Relaxed structures from a DFT study of these cases:
- S on Si's site with added H near the interface of SiO2 on Si(001) (model 3)
- S on Si's site near the interface of SiO2 on Si(001) (model 3)

They can include metastable forms and reference structures, such as a clean host or a free molecule. Learned potentials proposed many of the starting structures, and made any amorphous part.

A periodic cell (H7O69SSi132, net moment 1 μB), relaxed in r2SCAN:
209
Lattice="10.8886 0 0 0 10.8886 0 0.5359 0.1607 30.0152" pbc="T T T"
O 2.833 8.161 0.15
O 8.344 2.677 0.239
Si 4.409 4.1 0.641
Si 1.675 7.076 0.609
Si 3.948 9.286 0.627
Si 1.304 1.248 0.72
Si 9.149 9.073 0.732
Si 7.263 1.546 0.769
Si 9.463 3.743 0.823
Si 7.47 7.343 0.757
Si 2.831 5.387 1.857
Si 5.596 8.173 1.934
Si 5.69 2.747 2.048
Si 8.347 5.484 1.955
Si 0.102 8.18 1.959
Si 2.847 10.885 1.972
Si 8.309 10.813 2.086
Si 0.068 2.586 2.173
Si 4.252 1.349 3.32
Si 1.512 4.048 3.322
Si 4.246 6.726 3.26
Si 1.475 9.524 3.343
Si 7.012 4.12 3.389
Si 9.737 6.751 3.366
Si 6.861 9.524 3.402
Si 9.654 1.221 3.505
Si 2.871 8.108 4.63
Si 2.88 2.693 4.686
Si 8.316 2.685 4.747
Si 0.181 5.39 4.728
Si 5.583 5.418 4.706
Si 8.299 8.12 4.679
Si 0.163 10.799 4.807
Si 5.551 10.885 4.755
Si 1.528 1.322 6.078
Si 6.944 1.334 6.099
Si 4.238 4.045 6.065
Si 9.71 4.017 6.085
Si 1.541 6.763 6.058
Si 6.955 6.761 6.064
Si 9.655 9.439 6.1
Si 4.196 9.47 6.051
Si 0.167 2.659 7.448
Si 5.589 2.69 7.435
Si 2.885 5.401 7.43
Si 8.329 5.382 7.408
Si 0.152 8.089 7.427
Si 5.574 8.112 7.403
Si 2.857 10.828 7.426
Si 8.306 10.83 7.438
Si 4.233 1.306 8.759
Si 9.682 1.293 8.802
Si 1.542 4.016 8.789
Si 6.969 4.037 8.785
Si 9.705 6.705 8.78
Si 4.229 6.767 8.806
Si 6.939 9.441 8.772
Si 1.494 9.466 8.792
Si 2.918 2.659 10.144
Si 8.32 2.662 10.143
Si 0.188 5.364 10.132
Si 5.606 5.397 10.126
Si 8.312 8.047 10.099
Si 5.552 10.804 10.08
Si 2.85 8.124 10.172
Si 11.033 10.812 10.16
Si 6.921 1.236 11.413
Si 1.557 1.289 11.482
Si 4.282 4.043 11.509
Si 9.733 4.005 11.488
Si 1.532 6.701 11.533
Si 6.95 6.728 11.521
Si 9.649 9.396 11.455
Si 4.207 9.522 11.515
Si 8.241 10.74 12.738
Si 5.554 2.548 12.772
Si 11.116 2.653 12.819
Si 8.369 5.367 12.818
Si 10.945 7.997 12.823
Si 5.6 8.163 12.81
Si 2.976 5.402 12.908
Si 2.864 10.866 12.931
Si 9.688 1.171 13.947
S 7.117 3.76 13.925
Si 1.435 9.357 14.131
Si 1.571 4.043 14.21
Si 4.327 6.862 14.244
Si 6.887 9.505 14.233
Si 9.589 6.728 14.343
Si 4.199 1.409 14.367
Si 8.449 2.517 15.316
Si 10.911 10.693 15.381
Si 2.827 8.125 15.531
Si 11.08 5.38 15.56
Si 5.556 10.883 15.642
H 6.757 5.2 15.699
Si 8.231 8.199 15.657
Si 3.066 3.029 15.755
Si 5.629 6.084 16.042
O 1.052 0.878 16.073
Si 10.028 3.625 16.661
Si 7.227 1.187 16.83
Si 1.721 6.564 16.912
Si 3.959 9.656 16.88
Si 9.374 9.788 16.889
Si 4.131 4.692 17.023
Si 0.78 2.019 17.19
O 2.294 2.63 17.21
O 8.327 10.974 17.371
Si 6.903 7.418 17.459
H 3.014 10.63 17.494
O 2.827 5.544 17.562
H 9.457 3.979 17.974
O 6.778 2.143 18.071
O 0.995 7.317 18.156
O 4.899 4.001 18.282
O 9.89 9.055 18.266
O 11.146 1.27 18.526
Si 5.339 8.756 18.494
Si 6.286 3.448 18.893
O 7.46 4.578 18.922
O 9.535 6.465 18.951
Si 10.554 7.738 18.955
Si 7.947 6.12 19.186
O 5.847 10.067 19.342
O 4.754 7.681 19.605
Si 10.911 1.301 20.124
O 5.925 3.016 20.396
O 10.996 8.177 20.448
O 9.328 1.276 20.533
O 0.716 2.659 20.63
O 0.673 10.823 20.724
O 7.755 6.388 20.787
Si 5.601 10.517 20.879
O 4.552 0.842 20.994
O 3.304 3.12 20.973
Si 4.578 7.744 21.219
Si 4.714 2.424 21.289
O 7.016 0.144 21.44
O 1.582 5.042 21.411
Si 10.898 9.495 21.384
Si 1.81 3.423 21.534
O 3.049 7.34 21.549
O 9.319 9.79 21.633
Si 8.589 0.348 21.655
O 4.979 9.25 21.684
O 5.526 6.705 22.007
Si 7.031 6.163 22.222
Si 2.325 6.132 22.349
O 7.027 4.602 22.674
O 5.178 2.663 22.819
O 0.755 9.22 22.78
O 1.57 2.852 23.024
O 8.776 1.029 23.101
O 3.461 5.291 23.139
O 1.325 6.748 23.448
O 7.725 7.022 23.405
Si 6.221 3.578 23.65
H 2.028 3.244 23.776
Si 0.668 8.129 23.966
O 10.031 7.814 24.314
Si 8.077 1.235 24.537
O 7.193 2.594 24.486
O 5.373 4.474 24.701
Si 3.912 5.155 24.675
Si 8.601 7.258 24.745
O 7.168 10.816 24.912
O 2.771 4.181 25.306
O 1.408 8.696 25.266
O 3.977 6.605 25.368
O 8.753 5.842 25.535
O 9.283 1.434 25.592
O 7.956 8.389 25.712
O 5.433 8.829 25.723
Si 6.87 9.572 25.925
H 2.862 10.662 25.906
O 0.748 2.679 26.149
Si 4.525 7.682 26.447
Si 2.164 9.493 26.45
Si 2.026 3.561 26.601
Si 10.153 2.244 26.677
O 9.369 3.63 27.006
Si 8.968 5.205 27.011
O 3.251 8.45 27.09
O 3.095 2.615 27.354
O 5.263 4.151 27.427
O 6.918 10.198 27.42
O 1.606 4.797 27.542
O 5.38 6.836 27.545
O 1.087 9.991 27.551
O 5.353 1.442 27.748
O 10.163 6.043 27.745
O 7.58 5.36 27.814
O 10.363 1.217 27.92
Si 4.549 2.815 28.026
Si 6.001 5.442 28.102
Si 6.14 0.23 28.498
Si 0.58 5.516 28.56
Si 11.017 10.77 28.591
O 9.909 9.73 29.171
O 1.397 6.699 29.293
H 7.716 7.269 29.34
O 5.099 10.174 29.304
O 7.211 0.921 29.479
O 4.406 3.103 29.613
O 10.943 4.407 29.604
H 2.361 2.326 29.721
O 5.762 5.346 29.71
O 0.946 0.3 29.917

A periodic cell (H7O69SSi132, net moment 1 μB), relaxed in r2SCAN:
209
Lattice="10.8886 0 0 0 10.8886 0 0.5359 0.1607 30.0152" pbc="T T T"
O 2.833 8.164 0.148
O 8.342 2.68 0.239
Si 4.413 4.097 0.631
Si 1.676 7.077 0.603
Si 3.949 9.289 0.621
Si 1.303 1.251 0.711
Si 9.152 9.074 0.726
Si 7.264 1.545 0.764
Si 9.461 3.746 0.821
Si 7.472 7.345 0.752
Si 2.834 5.387 1.847
Si 5.598 8.175 1.927
Si 5.692 2.748 2.045
Si 8.346 5.487 1.954
Si 0.105 8.181 1.956
Si 2.847 10.888 1.967
Si 8.313 10.815 2.08
Si 0.069 2.589 2.167
Si 4.251 1.351 3.315
Si 1.513 4.051 3.314
Si 4.246 6.729 3.253
Si 1.475 9.529 3.339
Si 7.011 4.125 3.389
Si 9.737 6.754 3.363
Si 6.862 9.526 3.394
Si 9.655 1.226 3.5
Si 2.873 8.111 4.626
Si 2.878 2.697 4.681
Si 8.319 2.69 4.746
Si 0.183 5.393 4.724
Si 5.581 5.426 4.707
Si 8.299 8.125 4.675
Si 5.552 10.886 4.749
Si 0.163 10.805 4.805
Si 4.197 9.472 6.049
Si 1.528 1.329 6.076
Si 6.943 1.336 6.093
Si 4.234 4.049 6.061
Si 9.712 4.024 6.085
Si 1.542 6.768 6.054
Si 6.955 6.772 6.065
Si 9.652 9.446 6.096
Si 5.588 2.692 7.428
Si 2.884 5.406 7.434
Si 8.325 5.387 7.407
Si 0.151 8.095 7.422
Si 5.577 8.125 7.415
Si 2.858 10.834 7.426
Si 8.304 10.836 7.441
Si 0.172 2.665 7.456
Si 4.233 1.316 8.759
Si 9.681 1.299 8.805
Si 1.545 4.024 8.804
Si 6.968 4.034 8.781
Si 9.697 6.719 8.775
Si 4.233 6.771 8.809
Si 1.492 9.47 8.785
Si 6.933 9.465 8.792
Si 5.613 5.388 10.137
Si 11.063 5.376 10.145
Si 8.31 8.062 10.11
Si 5.553 10.84 10.117
Si 2.921 2.662 10.162
Si 8.314 2.67 10.155
Si 2.851 8.131 10.168
Si 11.035 10.816 10.161
Si 1.553 1.291 11.486
Si 6.926 1.279 11.472
Si 4.29 4.045 11.54
Si 9.718 4.012 11.509
Si 1.53 6.713 11.529
Si 6.951 6.727 11.523
Si 9.647 9.41 11.463
Si 4.197 9.528 11.518
Si 0.23 2.659 12.823
Si 10.954 8.015 12.833
Si 5.588 8.155 12.797
Si 8.233 10.738 12.772
Si 5.602 2.614 12.892
Si 2.948 5.402 12.914
Si 8.359 5.37 12.878
Si 2.864 10.883 12.945
Si 9.664 1.22 13.954
S 7.074 3.93 14.127
Si 1.579 4.02 14.23
Si 4.281 6.884 14.228
Si 1.407 9.394 14.15
Si 6.878 9.453 14.231
Si 4.221 1.377 14.415
Si 9.621 6.744 14.369
Si 8.421 2.523 15.37
Si 10.861 10.723 15.398
Si 2.799 8.136 15.533
Si 11.102 5.364 15.576
Si 5.585 10.822 15.642
Si 8.25 8.205 15.663
Si 3.077 2.991 15.786
Si 5.644 5.984 15.887
O 1.044 0.88 16.075
H 5.917 2.474 16.316
Si 10.033 3.627 16.68
Si 7.008 1.38 16.835
Si 1.753 6.548 16.916
Si 3.974 9.624 16.872
Si 9.279 9.885 16.911
Si 4.192 4.636 16.99
Si 0.777 2.011 17.204
O 2.29 2.616 17.235
O 8.23 0.173 17.302
Si 6.901 7.282 17.362
O 2.909 5.558 17.527
H 3.06 10.61 17.514
H 9.493 4 17.999
O 0.988 7.322 18.127
O 9.864 9.095 18.245
O 4.97 4.011 18.275
O 6.895 2.049 18.359
Si 5.355 8.663 18.447
O 11.143 1.254 18.532
O 9.532 6.505 18.949
Si 10.549 7.779 18.922
Si 6.325 3.433 18.958
O 7.514 4.553 18.959
Si 7.958 6.104 19.18
O 5.894 9.97 19.29
O 4.781 7.609 19.583
Si 10.9 1.302 20.128
O 11.021 8.209 20.409
O 9.322 1.26 20.533
O 5.878 3.155 20.477
O 0.681 2.674 20.625
O 0.688 10.844 20.746
O 7.736 6.398 20.777
Si 5.621 10.491 20.8
O 4.614 0.857 20.884
O 3.263 3.058 21.037
Si 4.577 7.732 21.191
Si 4.71 2.418 21.302
O 1.58 5.036 21.4
Si 10.918 9.501 21.378
O 7.024 10.975 21.411
O 3.048 7.325 21.524
Si 8.587 0.324 21.644
Si 1.77 3.415 21.551
O 4.942 9.257 21.618
O 9.341 9.778 21.646
O 5.522 6.724 22.024
Si 7.021 6.16 22.215
Si 2.331 6.123 22.333
O 7.005 4.601 22.682
O 5.176 2.604 22.846
O 0.778 9.204 22.77
O 1.473 2.881 23.045
O 8.75 1.018 23.089
O 3.466 5.279 23.127
O 1.342 6.738 23.447
O 7.732 7.012 23.396
Si 6.211 3.559 23.649
H 1.955 3.252 23.791
Si 0.68 8.118 23.956
O 10.042 7.803 24.304
Si 8.074 1.233 24.53
O 7.2 2.598 24.495
O 5.359 4.448 24.704
Si 3.909 5.147 24.664
Si 8.608 7.252 24.731
O 7.166 10.818 24.922
O 2.758 4.189 25.303
O 1.408 8.689 25.264
O 3.984 6.597 25.359
O 8.758 5.839 25.53
O 9.291 1.429 25.578
O 7.966 8.386 25.702
O 5.44 8.822 25.721
Si 6.878 9.565 25.921
H 2.865 10.656 25.902
O 0.753 2.675 26.153
Si 4.529 7.674 26.437
Si 2.169 9.485 26.443
Si 2.03 3.558 26.6
Si 10.154 2.238 26.667
O 9.371 3.625 27.002
Si 8.973 5.201 27.001
O 3.256 8.442 27.084
O 3.105 2.612 27.345
O 5.278 4.144 27.425
O 6.924 10.183 27.424
O 5.383 6.83 27.541
O 1.616 4.787 27.555
O 1.097 9.985 27.551
O 5.363 1.436 27.741
O 10.171 6.037 27.737
O 7.59 5.36 27.814
O 10.361 1.21 27.913
Si 4.559 2.81 28.016
Si 6.01 5.44 28.095
Si 6.146 0.224 28.49
Si 0.583 5.514 28.556
Si 11.021 10.768 28.581
O 9.915 9.726 29.167
O 1.396 6.702 29.291
H 7.722 7.267 29.335
O 5.1 10.177 29.302
O 7.213 0.917 29.478
O 4.414 3.096 29.607
O 10.943 4.413 29.608
H 2.363 2.331 29.715
O 5.768 5.344 29.706
O 0.945 0.302 29.912

A periodic cell (H7O69SSi132, charge +1), relaxed in r2SCAN:
209
Lattice="10.8886 0 0 0 10.8886 0 0.5359 0.1607 30.0152" pbc="T T T"
O 2.793 8.222 0.132
O 8.303 2.733 0.226
Si 4.381 4.125 0.612
Si 1.636 7.129 0.574
Si 3.918 9.342 0.596
Si 1.269 1.322 0.695
Si 7.236 1.586 0.749
Si 7.432 7.411 0.747
Si 9.127 9.125 0.726
Si 9.413 3.808 0.808
Si 2.797 5.438 1.821
Si 2.818 0.07 1.941
Si 8.301 5.553 1.946
Si 0.075 8.235 1.949
Si 5.558 8.243 1.923
Si 5.661 2.798 2.036
Si 8.287 10.875 2.078
Si 10.913 2.654 2.155
Si 4.195 6.798 3.238
Si 4.208 1.421 3.308
Si 1.465 4.124 3.302
Si 1.437 9.607 3.319
Si 6.956 4.206 3.377
Si 9.692 6.824 3.357
Si 6.82 9.603 3.389
Si 9.608 1.306 3.501
Si 2.829 8.194 4.612
Si 5.512 0.08 4.747
Si 2.835 2.776 4.67
Si 8.266 2.785 4.734
Si 0.14 5.471 4.72
Si 5.529 5.513 4.704
Si 8.258 8.206 4.671
Si 0.126 10.886 4.795
Si 1.493 6.861 6.046
Si 4.148 9.561 6.042
Si 1.482 1.416 6.073
Si 6.89 1.444 6.087
Si 4.177 4.14 6.058
Si 9.649 4.12 6.08
Si 6.902 6.871 6.065
Si 9.608 9.537 6.091
Si 8.265 0.066 7.422
Si 5.533 2.797 7.434
Si 10.995 2.755 7.438
Si 2.825 5.502 7.432
Si 8.271 5.495 7.412
Si 5.532 8.239 7.42
Si 10.997 8.191 7.422
Si 2.814 10.924 7.429
Si 4.162 1.434 8.766
Si 9.642 1.39 8.815
Si 1.441 4.135 8.785
Si 6.918 4.141 8.79
Si 9.63 6.848 8.782
Si 4.189 6.868 8.798
Si 1.449 9.564 8.797
Si 6.877 9.632 8.779
Si 5.508 0.116 10.147
Si 2.796 2.769 10.133
Si 5.569 5.509 10.145
Si 8.266 8.259 10.084
Si 8.275 2.772 10.155
Si 10.967 5.479 10.157
Si 2.815 8.218 10.167
Si 10.999 10.91 10.189
Si 1.483 1.4 11.534
Si 6.896 1.447 11.535
Si 4.154 4.16 11.464
Si 1.459 6.809 11.512
Si 6.923 6.93 11.46
Si 4.164 9.642 11.5
Si 9.594 9.552 11.523
Si 9.633 4.103 11.552
Si 5.463 2.817 12.849
Si 8.28 5.578 12.823
Si 10.914 8.094 12.845
Si 5.562 8.306 12.804
Si 11.026 2.747 12.897
Si 2.85 5.481 12.896
Si 8.202 10.911 12.869
Si 2.837 10.954 12.948
S 6.639 4.518 13.945
Si 4.182 7.012 14.146
Si 9.578 1.385 14.155
Si 1.38 9.466 14.154
Si 1.567 4.041 14.268
Si 6.905 9.538 14.287
Si 4.284 1.405 14.382
Si 9.653 6.736 14.38
Si 10.861 10.791 15.435
Si 5.673 5.89 15.525
Si 2.765 8.229 15.564
Si 3.107 2.914 15.73
Si 11.125 5.342 15.673
Si 8.289 8.174 15.655
Si 5.655 10.921 15.74
H 7.649 3.556 15.787
Si 8.654 2.498 15.983
O 1.101 0.887 16.108
Si 4.298 4.568 16.764
Si 1.854 6.525 16.927
Si 4.023 9.654 16.896
Si 9.465 9.672 16.974
Si 10.372 3.614 17.071
Si 7.366 0.989 17.161
Si 6.936 7.069 17.232
Si 1.03 1.931 17.348
O 2.576 2.445 17.264
O 3.133 5.578 17.351
H 3.153 10.566 17.689
O 8.319 10.638 17.659
O 5.202 3.948 17.953
O 10.19 8.887 18.203
O 1.183 7.04 18.317
O 6.792 1.862 18.418
H 10.031 4.009 18.45
Si 5.372 8.489 18.364
O 0.509 1.076 18.617
Si 6.368 3.354 18.895
O 7.649 4.367 18.91
O 9.59 6.393 18.947
Si 10.712 7.575 19.005
Si 8.025 5.947 19.129
O 5.998 9.764 19.206
O 4.746 7.475 19.496
Si 10.989 1.125 20.185
O 9.381 1.033 20.449
O 5.747 3.23 20.36
O 11.08 8.037 20.506
O 4.748 0.793 20.699
O 0.648 2.526 20.741
O 7.715 6.284 20.694
Si 5.675 10.362 20.692
O 0.761 10.68 20.833
O 3.224 2.864 21.051
Si 4.542 7.639 21.11
Si 4.722 2.327 21.225
O 7.08 10.779 21.34
O 1.595 4.903 21.419
O 3.026 7.212 21.467
O 4.883 9.184 21.486
Si 10.977 9.344 21.464
Si 8.632 0.159 21.612
Si 1.767 3.285 21.62
O 9.394 9.621 21.693
O 5.519 6.671 21.941
Si 7.006 6.089 22.154
Si 2.351 6.013 22.326
O 6.987 4.532 22.612
O 5.257 2.477 22.745
O 0.826 9.075 22.862
O 8.767 0.938 23.011
O 1.51 2.796 23.132
O 3.523 5.199 23.091
O 7.699 6.947 23.338
O 1.393 6.611 23.473
Si 6.231 3.469 23.587
H 1.957 3.227 23.869
Si 0.678 7.953 24.014
O 10.027 7.612 24.243
O 7.255 2.546 24.422
Si 8.13 1.186 24.471
Si 3.952 5.096 24.64
O 5.358 4.312 24.659
Si 8.563 7.17 24.691
O 7.221 10.786 24.892
O 2.76 4.217 25.311
O 4.09 6.56 25.298
O 1.31 8.489 25.381
O 9.365 1.411 25.487
O 8.642 5.766 25.511
O 7.978 8.351 25.644
O 5.461 8.823 25.693
H 2.78 10.519 25.776
Si 6.908 9.545 25.898
O 0.768 2.708 26.15
Si 4.577 7.649 26.398
Si 2.142 9.38 26.444
Si 10.172 2.223 26.62
Si 2.049 3.574 26.612
O 9.345 3.578 26.971
Si 8.957 5.156 26.979
O 3.286 8.38 27.052
O 3.129 2.61 27.323
O 5.3 4.153 27.412
O 6.943 10.178 27.4
O 5.445 6.83 27.504
O 1.657 4.783 27.602
O 10.194 6.011 27.625
O 1.14 9.948 27.586
O 5.39 1.447 27.715
O 10.374 1.179 27.851
O 7.624 5.332 27.874
Si 4.58 2.815 27.998
Si 6.035 5.44 28.096
Si 6.161 0.227 28.464
Si 0.574 5.541 28.527
Si 11.037 10.766 28.567
O 9.915 9.75 29.165
O 1.349 6.757 29.263
H 7.677 7.336 29.329
O 5.096 10.194 29.271
O 7.211 0.924 29.472
O 4.417 3.106 29.588
O 10.886 4.482 29.596
H 2.315 2.424 29.709
O 5.741 5.374 29.698
O 0.938 0.355 29.893

A periodic cell (H7O69SSi132, charge +1), relaxed in r2SCAN:
209
Lattice="10.8886 0 0 0 10.8886 0 0.5359 0.1607 30.0152" pbc="T T T"
O 2.804 8.177 0.146
O 8.312 2.691 0.237
Si 4.38 4.095 0.624
Si 1.647 7.087 0.593
Si 3.925 9.3 0.613
Si 1.272 1.266 0.712
Si 9.123 9.082 0.726
Si 7.238 1.55 0.757
Si 9.427 3.76 0.819
Si 7.437 7.357 0.755
Si 2.802 5.396 1.839
Si 5.564 8.189 1.932
Si 2.82 0.015 1.96
Si 5.657 2.75 2.036
Si 8.308 5.499 1.958
Si 0.074 8.19 1.951
Si 8.283 10.826 2.08
Si 10.922 2.604 2.169
Si 4.216 1.366 3.316
Si 1.476 4.071 3.314
Si 4.206 6.741 3.25
Si 1.441 9.546 3.33
Si 6.962 4.135 3.381
Si 9.703 6.772 3.362
Si 6.829 9.545 3.396
Si 9.615 1.245 3.503
Si 2.833 8.128 4.621
Si 2.841 2.716 4.679
Si 8.268 2.709 4.743
Si 0.146 5.414 4.726
Si 5.536 5.436 4.706
Si 8.266 8.144 4.676
Si 0.126 10.821 4.8
Si 5.517 10.906 4.752
Si 4.158 9.488 6.042
Si 1.484 1.351 6.069
Si 6.9 1.36 6.105
Si 4.184 4.07 6.072
Si 9.653 4.054 6.074
Si 1.502 6.794 6.06
Si 6.918 6.783 6.053
Si 9.616 9.47 6.102
Si 5.544 2.722 7.442
Si 10.992 2.689 7.429
Si 2.829 5.43 7.449
Si 8.284 5.419 7.418
Si 5.541 8.132 7.395
Si 11.001 8.12 7.435
Si 2.815 10.852 7.413
Si 8.268 10.86 7.451
Si 4.172 1.337 8.75
Si 9.638 1.34 8.814
Si 1.433 4.056 8.787
Si 6.93 4.071 8.796
Si 4.209 6.792 8.806
Si 9.649 6.759 8.8
Si 1.458 9.5 8.791
Si 6.895 9.463 8.775
Si 2.802 2.69 10.102
Si 8.276 8.107 10.148
Si 5.513 10.838 10.071
Si 8.263 2.702 10.177
Si 5.575 5.418 10.162
Si 10.979 5.404 10.189
Si 2.828 8.152 10.158
Si 10.998 10.857 10.164
Si 6.851 1.278 11.421
Si 4.166 4.041 11.442
Si 1.495 1.332 11.505
Si 1.504 6.748 11.52
Si 9.618 9.486 11.498
Si 4.171 9.556 11.506
Si 9.623 4.042 11.596
Si 6.92 6.763 11.571
Si 5.436 2.585 12.734
Si 11.007 8.118 12.819
Si 5.586 8.237 12.819
Si 8.202 10.85 12.799
Si 11.078 2.71 12.87
Si 2.925 5.415 12.881
Si 2.846 10.913 12.932
Si 8.4 5.542 13.001
H 6.362 3.48 13.45
Si 9.567 1.367 14.052
Si 1.448 9.459 14.132
Si 1.584 4.053 14.245
Si 4.311 6.872 14.183
Si 4.207 1.386 14.344
Si 6.902 9.537 14.264
Si 9.753 6.874 14.363
S 7.537 4.699 14.993
Si 10.886 10.802 15.386
Si 2.851 8.18 15.518
Si 11.151 5.407 15.612
Si 8.5 2.718 15.668
Si 3.102 2.965 15.733
Si 8.294 8.243 15.66
Si 5.593 10.923 15.669
Si 5.786 5.909 15.796
O 1.084 0.938 16.06
Si 10.24 3.682 16.896
Si 4.253 4.608 16.89
Si 1.833 6.584 16.906
Si 4.01 9.663 16.89
Si 9.431 9.812 16.924
Si 7.241 1.183 16.965
O 2.453 2.561 17.246
Si 0.921 2.001 17.274
Si 6.954 7.262 17.343
O 3.064 5.621 17.417
O 8.372 10.974 17.433
H 3.064 10.591 17.568
O 5.027 3.999 18.175
O 1.105 7.236 18.206
O 10.024 9.034 18.238
O 6.759 2.018 18.271
H 9.821 4.058 18.258
Si 5.38 8.63 18.428
O 0.388 1.172 18.554
Si 6.338 3.438 18.928
O 7.573 4.501 18.869
O 9.585 6.478 18.95
Si 10.65 7.714 18.966
Si 8.013 6.058 19.16
O 5.976 9.922 19.255
O 4.783 7.588 19.551
Si 10.976 1.245 20.15
O 5.897 3.176 20.438
O 9.383 1.202 20.503
O 11.074 8.156 20.457
O 0.728 2.635 20.63
O 7.753 6.315 20.746
O 4.681 0.849 20.799
Si 5.671 10.467 20.762
O 0.747 10.792 20.786
O 3.3 3.035 21.005
Si 4.589 7.716 21.168
Si 4.745 2.398 21.27
O 1.615 5.01 21.395
Si 10.962 9.456 21.422
O 7.074 10.949 21.368
O 3.066 7.306 21.511
Si 8.635 0.289 21.635
Si 1.815 3.391 21.554
O 4.961 9.248 21.568
O 9.378 9.739 21.644
O 5.55 6.713 21.979
Si 7.035 6.127 22.201
Si 2.36 6.101 22.334
O 7.002 4.574 22.671
O 5.22 2.557 22.807
O 0.798 9.171 22.823
O 1.539 2.846 23.044
O 8.777 0.997 23.069
O 3.504 5.262 23.116
O 7.745 6.989 23.368
O 1.373 6.704 23.45
Si 6.223 3.523 23.643
H 1.973 3.248 23.805
Si 0.688 8.062 23.993
O 10.049 7.725 24.298
Si 8.098 1.207 24.517
O 7.224 2.571 24.476
O 5.353 4.388 24.698
Si 3.921 5.125 24.665
Si 8.6 7.217 24.726
O 7.186 10.794 24.898
O 2.744 4.197 25.297
O 4.018 6.577 25.349
O 1.386 8.616 25.318
O 8.706 5.803 25.526
O 9.313 1.404 25.56
O 7.97 8.369 25.68
O 5.446 8.811 25.706
Si 6.885 9.552 25.909
H 2.839 10.612 25.882
O 0.749 2.679 26.142
Si 4.547 7.66 26.433
Si 2.165 9.447 26.465
Si 2.025 3.557 26.598
Si 10.158 2.223 26.658
O 9.356 3.598 26.994
Si 8.959 5.174 26.999
O 3.274 8.418 27.088
O 3.105 2.603 27.324
O 5.274 4.141 27.423
O 6.92 10.18 27.408
O 5.408 6.825 27.534
O 1.617 4.772 27.572
O 1.11 9.961 27.583
O 5.358 1.433 27.735
O 10.169 6.021 27.698
O 7.594 5.334 27.843
O 10.369 1.195 27.901
Si 4.551 2.805 28.008
Si 6.011 5.429 28.102
Si 6.14 0.217 28.48
Si 0.569 5.514 28.547
Si 11.016 10.756 28.588
O 9.896 9.725 29.167
O 1.371 6.712 29.278
H 7.682 7.28 29.339
O 5.092 10.171 29.293
O 7.205 0.909 29.471
O 4.387 3.094 29.597
O 10.908 4.434 29.611
H 2.319 2.348 29.709
O 5.744 5.342 29.709
O 0.919 0.304 29.928
